Compound & Symmetry & Theory & Average volume per atom [Å3/atom] \\
\hline
Mg2In2IBr3Cl2 & No. 69 & BEEF-vdW & 30.7 \\